DFT results

formula, space group, case, theory, remark, result
amorphous HfO2 with 6.7 OH per nm², -, "reaction [C2H2N3]* + Hf(NMe2)4 → NMe2* + [C2H2N3]Hf(NMe2)3* (Hf(NMe2)4 = tetrakis(dimethylamido)hafnium) at a full inhibitor layer of 1,2,4-triazole (bound by triazole + OH* → C2H2N3* + H2O; 4.2 per nm²), less one molecule per cell,, 1.19 nm² cell, gas at 10 Pa", transition-state theory on rev-vdW-DF2//r²SCAN+rVV10, "not checked against measurements; from a constrained structure, not a true saddle; one patch of a glass that a learned potential made; the product can fall back, so it assumes a further step that takes 1 s; with estimated vibrations", "log10 of the net rate per site in s⁻¹, ignoring competing reactions (150 °C) -13.1; log10 of the net rate per site in s⁻¹, ignoring competing reactions (250 °C) -14.4; log10 of the net rate per site in s⁻¹, ignoring competing reactions (350 °C) -15.5"
α-quartz silica, -, "chromium substitutional on silicon, net spin 3 μB at charge -1 and 4 μB at charge -2, in a metastable form at charge -2", DD-r²SCAN, -, mass-weighted displacement ΔQ between the charge states (-1/-2) 3.45 amu^½ Å; largest displacement of an atom between the charge states (-1/-2) 0.36 Å
fluorine interstitial at the coincident-site interface joining the tetragonal polymorph of MoSi2(110) to the N-terminated TiN(111) face, -, "one solute atom per 0.71 nm², matched at 4:9 surface cells, rotated by 0.1°, TiN strained by 0.9% and 0.6%", RPBE, "the same calculation in r2SCAN missed its lab check; an idealized interface, with no sites tried inside the TiN; the fracture surfaces are metastable", Rice-Wang change in the work of separation per solute atom (negative if embrittling) (solute on the TiN fracture surface) -1.40 eV
InGaZnO4, P2/m, "Al on Ga's site next to Li on Zn's site, Ga and Zn ordered in rows, charge -1, atom: O with 1 Ga at 1.85 Å, 1 Zn at 1.95 Å, 1 Al at 1.98 Å and 1 Li at 1.99 Å, 2.0 Å from the defect", r²SCAN ΔSCF, such values missed their lab check, core-level O 1s binding-energy shift (relative to the same site in the perfect crystal) -0.62 eV; core-level O 1s binding-energy shift (relative to the mean over O's sites in the perfect crystal) -0.55 eV; initial-state part of the O 1s shift (relative to the same site in the perfect crystal) -0.90 eV; final-state (screening) part of the O 1s shift (relative to the same site in the perfect crystal) 0.28 eV
V_O + S near the interface of a-Al2O3 on a-InGaZnO4, -, 5.1 Å into the amorphous Al2O3 from interface 1, TASK, one site in one model; one charge is only metastable; the same calculation in HSE06 missed its lab check, transition level above valence band of amorphous InGaZnO4 (+3/+2) -0.54 eV
"Cl-doped amorphous In-Ga-O (one Cl_O, In:Ga = 1:1)", -, -, HISS, a learned potential made the glass; not checked against measurements; the sites that gave a value needn't be typical, "standard deviation over sites of the reaction energy of filling the O vacancy (from ½Cl2, charge 0 when empty and +1 when filled, Fermi level at the conduction band minimum) 0.64 eV"
gas-phase dissociative electron attachment e⁻ + InHMeCl → InHMe + Cl⁻, -, -, CCSD(T)//ωB97X-D3(BJ), not checked against measurements, thermochemical threshold energy at 0 K 0.74 eV
"loss of one I atom from adsorbed AlFI2 to the Al/Ni-terminated NiAl(110) surface, leaving AlFI* and I*", -, -, optB88-vdW//rev-vdW-DF2, this method puts whole depositions too far uphill; a bond is so stretched that an adsorbate may be little more than its pieces, reaction energy (each species adsorbed separately) -0.06 eV
Br-substituted Al3Sc(111) (one Al replaced in the terminating Al/Sc plane), -, Br relaxes off the site, rev-vdW-DF2, "metastable, as the impurity lies lower away from the site", height of Br above the clean surface's top atoms 1.03 Å; displacement of Br from the lattice site 1.04 Å; distance from Br to the nearest Sc 2.98 Å; distance from Br to the nearest Al 3.24 Å; Bader charge of Br -0.74 e; largest displacement of a host atom 0.23 Å
hydrogenated amorphous silicon carbonitride (SiCN:H) with 21% H (modelled as Si46N32C26H28), -, "one triplet O2 molecule, at one cell's bottleneck, in a ring of 8 Si, 4 C and 4 N atoms, centred 1.68 Å from the nearest atom of the undisturbed glass, closest contact O to H 1.87 Å", r²SCAN+rVV10, "not checked against measurements; the glass is a bond-switching model; the search can miss sites where the gas takes an electron or reacts; for the intact gas, which may also react with the glass", "barrier to permeation (highest point of the easiest path through the glass, relative to the free gas) 1.14 eV; barrier to diffusion (highest point of the easiest path through the glass, relative to the lowest site) 1.47 eV; zero-point correction to the barrier to permeation 0.04 eV"
gaseous CHF2O, -, name: difluoromethoxy radical, B2GP-PLYP-D3(BJ)//ωB97X-D3(BJ), not checked against measurements, vertical ionization energy 13.32 eV; adiabatic ionization energy (the cation is rearranged) 7.35 eV; vertical electron affinity 3.12 eV; anion vertical detachment energy 4.48 eV
VC (vanadium carbide), "Fm-3m, cubic", H at a vacancy trap on the V sublattice, RPBE on rescaled r²SCAN geometries, "not checked against measurements; run without spin, though r2SCAN would give the crystal moments; the lone vacancy reconstructs, with host C displaced off the lattice sites", log10 of the vacancies per host atom needed to trap half of the H (100 °C) -26.6; log10 of the vacancies per host atom needed to trap half of the H (400 °C) -14.6; log10 of the vacancies per host atom needed to trap half of the H (800 °C) -9.2
gaseous cyclo[CH(CH3)CH2CH2CH2CH2], -, 10 Pa in 100 Pa of N2, unimolecular rate theory on PBE0-D3(BJ), the same calculation in ωB97M-V missed its lab check on main-group rates; faster routes may be missing, log10 of an upper bound on the total one-step unimolecular decomposition rate in s⁻¹ (100 °C) -29.6; log10 of an upper bound on the total one-step unimolecular decomposition rate in s⁻¹ (200 °C) -19.3; log10 of an upper bound on the total one-step unimolecular decomposition rate in s⁻¹ (300 °C) -12.5; log10 of an upper bound on the total one-step unimolecular decomposition rate in s⁻¹ (400 °C) -7.8; temperature at which an upper bound on the total one-step unimolecular decomposition rate reaches 0.01 s⁻¹ 585 °C
gas-phase reaction TiCl3(hmds) → TiCl3 + hmds, -, hmds: bis(trimethylsilyl)amido, a collision-limit estimate on ωB97M-V//PBE0-D3(BJ), "not checked against measurements; unsure, as CCSD(T) disagrees", log10 of an upper bound on the high-pressure rate constant in s⁻¹ (200 °C) -17.1; log10 of an upper bound on the high-pressure rate constant in s⁻¹ (300 °C) -10.5; log10 of an upper bound on the high-pressure rate constant in s⁻¹ (400 °C) -5.9
gas-phase reaction MoO(OiPr)4 → MoO(OH)(OiPr)3 + propene, -, -, r²SCAN-D4//PBE0-D3(BJ), not checked against measurements, reaction enthalpy at 298 K 78.3 kJ/mol
In-Ga-O in the amorphous phase (In:Ga at. ratio 1:5), -, metal with the most spin at an O vacancy (charge +1), LAK on r²SCAN geometries, not checked against measurements; a learned potential made the glass; the isotropic part lacks core polarization; such forms are almost never the stable ones; some sites may ionize in a larger cell; some sites aren't minima in HSE06, isotropic ⁶⁹Ga hyperfine coupling (mean over 21 sites where that is Ga) 2146 MHz; isotropic ⁶⁹Ga hyperfine coupling (lowest of 21 sites where that is Ga) 1114 MHz; isotropic ⁶⁹Ga hyperfine coupling (highest of 21 sites where that is Ga) 4158 MHz; scatter (1σ) of the isotropic ⁶⁹Ga hyperfine coupling (over 21 sites where that is Ga) 862 MHz; isotropic ⁶⁹Ga hyperfine coupling (mean over the 18 sites where it's bonded to 3 O) 2230 MHz; isotropic ⁶⁹Ga hyperfine coupling (mean over the 3 sites where it's bonded to 4 O) 1643 MHz
P42/nmc tetragonal Hf0.5Zr0.5O2 containing 6.25% germanium on the metal sites, -, "clamped to the polar phase's (001) plane at 0% biaxial strain, in its own lowest orientation, one quasi-random Hf15Zr15Ge2O64 cell", r²SCAN+rVV10, "the tetragonal cell is distorted, and is tetragonal only on average", volume per cation site 33.46 Å³; mean in-plane stress (positive if tensile) -0.7 GPa
diamond cubic Si, Fd-3m, "Al on Si's site next to Zn on Si's site, charge 0, spin 1/2, about Cs symmetry, nucleus: Si with 1 Zn at 2.32 Å and 3 Si at 2.33 to 2.36 Å, 4.06 Å from the atom with the most spin", r²SCAN on HSE06 geometries, "the cell is far too small for this state; rough, as it's sensitive to the k-mesh; the isotropic part lacks core polarization", isotropic ²⁹Si hyperfine coupling a 8.02 MHz; axial ²⁹Si hyperfine coupling b (A∥ = a + 2b) -1.42 MHz
amorphous Si3N4 with areal densities of 4.3 × 10¹⁴ NH2/cm² and 4.3 × 10¹⁴ NH/cm², -, "surface Si atom (bonded to 3 N, and to C of the adsorbate; 0.9 Å below the adsorbate-free surface's top heavy atom) beside reacted C2H4 (inserted into a surface Si-N bond), coverage 0.86 per nm²", PBEsol ΔSCF on r²SCAN+rVV10 geometries, "its lab check passed, but had no case like this; one small patch, and a learned potential made the glass; the surface is metastable, as it has a lower form; other products may be lower", "core-level Si 2p3/2 binding energy (from the vacuum level of the adsorbate-free surface, calibrated to one measured line) 105.19 eV; core-level Si 2p3/2 binding-energy shift (relative to the substrate's own line) 0.08 eV"
AlBr(ads) on Mo(111), -, -, detailed balance with unit sticking on RPBE//rev-vdW-DF2, "the same calculation in rev-vdW-DF2 missed its lab check on binding energies; some starts fell apart, so it may be short-lived", log10 of the desorption rate constant in s⁻¹ (200 °C) -16.6; log10 of the desorption rate constant in s⁻¹ (300 °C) -10.9; log10 of the desorption rate constant in s⁻¹ (400 °C) -7.0
single Ru adatom on Cr-substituted Co(0001) (Cr in 1/4 of the top layer), -, -, transition-state theory on r²SCAN+rVV10 with RPBE's prefactor, not checked against measurements; functionals disagree on its spin; the added element's arrangement is assumed, rate per path of hopping in the easiest direction (25 °C) 32 s⁻¹; rate per path of hopping in the easiest direction (100 °C) 4900 s⁻¹; rate per path of hopping in the easiest direction (250 °C) 1.5e+06 s⁻¹; rate per path of hopping in the easiest direction (400 °C) 3.6e+07 s⁻¹
bare Ru(0001), -, "reaction HfCp(NMe2)3 → Hf(C5H5)(NMe2)2* + NMe2* (HfCp(NMe2)3 = (cyclopentadienyl)tris(dimethylamido)hafnium) at a full inhibitor layer of benzenethiol (bound by PhSH → C6H5* + S* + ½ H2; 1.9 per nm²), 1.57 nm² cell, gas at 10 Pa", transition-state theory on rev-vdW-DF2//r²SCAN+rVV10, "not checked against measurements; from a constrained structure, not a true saddle; the inhibitors move aside, over an unknown barrier; with estimated vibrations", log10 of the rate constant of the reaction from the adsorbed state in s⁻¹ (250 °C) -9.5
the reaction CH3CH2C* → CH3CHC* + H* on Rh(111), -, -, rev-vdW-DF2, not checked against measurements, reaction energy (each species adsorbed separately) 0.09 eV
a-In–Ga–Zn–O with cation ratio In:Ga:Zn = 3:1:2, -, "Ga atom (bonded to 5 O; 2.38 Å from the defect) at interstitial H (charge -1; as a hydroxyl; nearest metals Zn at 2.3 Å, Ga at 2.4 Å, Zn at 2.7 Å, In at 2.8 Å and Ga at 2.8 Å)", r²SCAN, "not checked against measurements; a learned potential made the glass; it may ionize in a larger cell; metals trap two of the electrons, and in HSE06 such forms are almost never as stable as charge +1; includes a lasting rearrangement of the glass; without the cell's charged background, about 0.2 eV higher per unit of positive charge; with the core hole its sign may differ", initial-state Ga 1s binding-energy shift (relative to its element's mean in the defect-free film) -0.23 eV; initial-state Ga 1s binding-energy shift (relative to the same atom without the defect) 0.13 eV